DFT results

- surface reaction Sc(CH3CH(CH2)CH3)Br2(ads) + H(ads) → ScBr2(ads) + CH3CH(CH3)CH3(ads) on Al/Sc-terminated Al3Sc(111): rev-vdW-DF2 (remark: this method missed its lab check; the saddle is only one stage's, and another may be higher; DFT didn't follow the whole path) activation barrier from the separately adsorbed reactants 0.73 eV
- *CH3NC(CH3)NCH2 + *O → *CH3NC(CH3)NCH + *OH on Ru(0001): RPBE//rev-vdW-DF2 activation barrier from the separately adsorbed reactants 1.56 eV
- the reaction SiF* + H* → HF* + Si* on Si-terminated TaSi2(10-12): optB88-vdW//rev-vdW-DF2 (remark: the same calculation in rev-vdW-DF2 missed its lab check) activation barrier from the separately adsorbed reactants 2.18 eV
- *BH3 + *Cl → *BH2 + *HCl on Cu(111): r²SCAN+rVV10//rev-vdW-DF2 (remark: the same calculation in rev-vdW-DF2 missed its lab check; the top lies below the separated reactants or products) activation barrier from the separately adsorbed reactants 1.93 eV
- Al(CH3)3Cl(a) + RhCl2(a) → Al(CH3)2Cl(a) + Rh(CH3)Cl2(a) on a Rh(111) surface: r²SCAN+rVV10//rev-vdW-DF2 (remark: the same calculation in rev-vdW-DF2 missed its lab check; a pose with a barely broken bond is lower; only an estimate, as no saddle converged; the slab's lower magnetic state isn't used; further bonds break past the saddle) activation barrier from the separately adsorbed reactants 0.17 eV
- the reaction MoOCl4* + Si* → MoOCl3* + SiCl* on Si-terminated Mo3Si(110): rev-vdW-DF2 (remark: this method missed its lab check) activation barrier from the separately adsorbed reactants 0.64 eV
- Si2H6* + I* → SiH3SiH2* + HI* on the Si-terminated (10-11) surface of hexagonal MoSi2: optB88-vdW//rev-vdW-DF2 (remark: the same calculation in rev-vdW-DF2 missed its lab check; the surface itself rearranges) activation barrier from the separately adsorbed reactants 1.58 eV
- the reaction RhF5* + AlH3F* → RhHF5* + AlH2F* on Al/Rh-terminated RhAl(110): r²SCAN+rVV10//rev-vdW-DF2 (remark: the same calculation in rev-vdW-DF2 missed its lab check; only an estimate, as no saddle converged; further bonds break past the saddle; the top lies below the separated reactants or products) activation barrier from the separately adsorbed reactants 1.57 eV
- WCl6(a) + SiH3(a) → WCl5(a) + SiH3Cl(a) on a W(110) surface: rev-vdW-DF2 (remark: this method missed its lab check; close to its periodic image, so may depend on the cell's size; only an estimate, as no saddle converged; further bonds break past the saddle) activation barrier from the separately adsorbed reactants 0.42 eV
- the reaction Ir(CH2CHCH2)* + H* → Ir* + CH3CHCH2* on Ir(211): RPBE//rev-vdW-DF2 (remark: only an estimate, as no saddle converged) activation barrier from the separately adsorbed reactants 1.03 eV
- the reaction Mo((CH3)3CN)2(N(CH3)2)N* + H* → Mo((CH3)3CN)2N* + HN(CH3)2* on Mo/N-terminated β-Mo2N(001): r²SCAN+rVV10//rev-vdW-DF2 (remark: the same calculation in rev-vdW-DF2 missed its lab check; the program warned about an electronic state) activation barrier from the separately adsorbed reactants 1.62 eV
- ligand transfer from Al(CH3CH(CH2)CH3)3Br* to TiBr3* giving Al(CH3CH(CH2)CH3)2Br* and Ti(CH3CH(CH2)CH3)Br3* on Al-terminated Al3Ti(110): RPBE//rev-vdW-DF2 (remark: the program warned about an electronic state) activation barrier from the separately adsorbed reactants 0.91 eV
- reaction Ti(N(CH3)2)2(C2H5)Cl* + H* → Ti(N(CH3)2)2Cl* + C2H6* on Al-terminated γ-TiAl(110): RPBE//rev-vdW-DF2 activation barrier from the separately adsorbed reactants 0.92 eV
- *CH3C(O)CHCHCHCHCH + *O → *CH2C(O)CHCHCHCHCH + *OH on Mo(110): RPBE//rev-vdW-DF2 (remark: the barrier may be too low, as DFT didn't follow the whole path) activation barrier from the separately adsorbed reactants 1.48 eV
- elementary step TaCl5(ads) + H(ads) → TaCl4(ads) + HCl(ads) on the Al-terminated (110) surface of Al3Ta: RPBE//rev-vdW-DF2 (remark: only an estimate, as no saddle converged) activation barrier from the separately adsorbed reactants 1.14 eV
- the reaction TiI2* + H* → TiI* + HI* on N/Ti-terminated TiN(100): RPBE//rev-vdW-DF2 (remark: the saddle is mainly another motion than the bond's breaking) activation barrier from the separately adsorbed reactants 2.43 eV
- the reaction WCl* + H* → W* + HCl* on Si-terminated tetragonal WSi2(112): r²SCAN+rVV10//rev-vdW-DF2 (remark: the same calculation in rev-vdW-DF2 missed its lab check; only an estimate, as no saddle converged; the top lies below the separated reactants or products) activation barrier from the separately adsorbed reactants 3.07 eV
- elementary step H2O(ads) + Cl(ads) → HCl(ads) + OH(ads) on the Si-terminated (110) surface of Mo5Si3: rev-vdW-DF2 (remark: this method missed its lab check; the top lies below the separated reactants or products) activation barrier from the separately adsorbed reactants 0.76 eV
- the reaction RuCl4* + SiI3* → RuCl3* + SiClI3* on Ru/Si-terminated CsCl-type RuSi(110): optB88-vdW//rev-vdW-DF2 (remark: the same calculation in rev-vdW-DF2 missed its lab check; the path may rise further; only an estimate, as no saddle converged; further bonds break past the saddle) activation barrier from the separately adsorbed reactants 1.19 eV
- reaction Al(C2H5)* + H* → Al* + C2H6* on Al/Co-terminated CoAl(110): optB88-vdW//rev-vdW-DF2 (remark: the same calculation in rev-vdW-DF2 missed its lab check) activation barrier from the separately adsorbed reactants 1.92 eV
- *H2O + *I → *HI + *OH on Co(0001): rev-vdW-DF2 (remark: this method missed its lab check) activation barrier from the separately adsorbed reactants 1.59 eV
- reaction HCl* + O* → OH* + Cl* on Si-terminated NbSi2(10-12): RPBE//rev-vdW-DF2 (remark: the surface itself rearranges) activation barrier from the separately adsorbed reactants 0.25 eV